Compound; System; Functional; Remark; H(298 K) − ΣH(free reactants, 298 K) [kJ mol⁻¹]
the reactant complex of the gas-phase ligand exchange ScBr3 + SiCl4 → ScBr2Cl + SiBrCl3; singlet; PBE0-D3(BJ)//ωB97X-D3(BJ); not checked against measurements; -53.7
reactant complex of the gas-phase ligand exchange Ni(acac)2 + SiH3N(CH3)2 → Ni(N(CH3)2)(acac) + SiH3OC(CH3)(CHC(CH3)(O)); "triplet; acac: acetylacetonate"; ωB97M-V//ωB97X-D3(BJ); "not checked against measurements; a ground state's spin is unsure"; -83.0
product complex of the gas-phase protolysis Ta((CH3)3CN)(N(CH3)2)3 + (CH3)3CNH2 → Ta((CH3)3CNH)((CH3)3CN)(N(CH3)2)2 + HN(CH3)2; spin singlet; r2SCAN-D4//ωB97X-D3(BJ); not checked against measurements; -32.9
complex between the products Rh(CH₃O)₂F₄ and HF of the gas-phase Rh(CH₃O)F₅ + CH₃OH protolysis; S = 1/2; PBE0-D3(BJ)//ωB97X-D3(BJ); "not checked against measurements; spin-contaminated; a ground state's spin is unsure"; -145.1
product complex of the gas-phase oxygen transfer IrCl3 + N2O → IrOCl3 + N2; total spin 1; ωB97M-V//ωB97X-D3(BJ); "not checked against measurements; strong spin-orbit coupling is left out"; -128.3
RuH₂(PF₃)₃···NH₃ precursor complex on the gas-phase oxidative-addition pathway to RuH₃(NH₂)(PF₃)₃; spin singlet; ωB97M-V//ωB97X-D3(BJ); not checked against measurements; -136.0
intermediate of the gas-phase oxidative addition TaHCp2 + GeH4 → TaH2(GeH3)Cp2; on the triplet surface, with both reactant-side and product-side bonds; PBE0-D3(BJ)//ωB97X-D3(BJ); "not checked against measurements; strong spin-orbit coupling is left out"; 71.3
reactant complex of the gas-phase oxidative addition Rh(hfac)(CO) + CH3OH → RhH(CH3O)(hfac)(CO); "singlet; hfac: hexafluoroacetylacetonate"; PW6B95-D3(BJ)//ωB97X-D3(BJ); not checked against measurements; -117.0
gas-phase ZrHF₃ + SiH₄ ligand-exchange product complex before dissociation into ZrH₂F₂ and SiH₃F; spin singlet; PW6B95-D3(BJ)//ωB97X-D3(BJ); not checked against measurements; 69.8
gas-phase TaH(CH₃)₂Cl₂ + BH₃ ligand-exchange product complex before dissociation into TaH₂(CH₃)Cl₂ and BH₂CH₃; spin singlet; ωB97M-V//ωB97X-D3(BJ); not checked against measurements; -163.0
reactant complex of the gas-phase protolysis Co(acac)2 + CH3OH → Co(CH3O)(acac) + Hacac; "quartet; Hacac: acetylacetone (enol), acac: acetylacetonate"; r2SCAN-D4//ωB97X-D3(BJ); not checked against measurements; -30.7
the product complex of the gas-phase ligand exchange Sn(N(CH3)2)4 + Al(CH3)3 → Sn(N(CH3)2)3(CH3) + Al(N(CH3)2)(CH3)2; singlet; ωB97M-V//ωB97X-D3(BJ); not checked against measurements; -209.9
the product complex of the gas-phase protolysis Ti(CH3CH(CH3)O)4 + HCl → Ti(CH3CH(CH3)O)3Cl + CH3CH(CH3)OH; singlet; PBE0-D3(BJ)//ωB97X-D3(BJ); not checked against measurements; -74.4
reactant complex of the gas-phase ligand exchange Hf(N(CH3)2)4 + Zn(C2H5)2 → Hf(N(CH3)2)3(C2H5) + Zn(N(CH3)2)(C2H5); spin singlet; r2SCAN-D4//ωB97X-D3(BJ); not checked against measurements; -41.1
the reactant complex of the gas-phase silylation MoI4 + SiHCl3 → Mo(SiCl3)I3 + HI; triplet; ωB97M-V//ωB97X-D3(BJ); not checked against measurements; -10.9
reactant complex of the gas-phase reaction Al(CH3CH(CH3)O)(CH3)2 + Si(OH)3(Si(OH)3) → Al(CH3CH(CH3)O)(Si(OH)3)(CH3) + Si(OH)3(CH3); "singlet; second reactant: a molecular model of an oxygen vacancy, which is an Si-Si bond; surface modeled: silica"; ωB97M-V//ωB97X-D3(BJ); not checked against measurements; -121.9